| formula | case | theory | remark | result |
|---|---|---|---|---|
| α-AlF3(01-12) at its sixfold site | reaction Al* + 3 F* + 2 SiBr4(g) → Al vacancy + AlFBr2(g) + 2 SiFBr3(g) at a top Al atom (originally bonded to 6 F), 1.92 nm² cell | ωB97M-V//r2SCAN+rVV10 | r2SCAN+rVV10 missed its lab check on which materials etch | overall reaction energy per removed atom 4.89 eV |
| Mg and Ge co-doped wurtzite GaN (25% and 25% of cation sites, respectively) | zero stress, single Ga$_{24}$Mg$_{12}$Ge$_{12}$N$_{48}$ SQS, lowest-energy unconstrained switching path found, 48 f.u. reversed | r2SCAN+rVV10 | not checked against measurements | activation barrier for ferroelectric switching 105.6 meV per formula unit |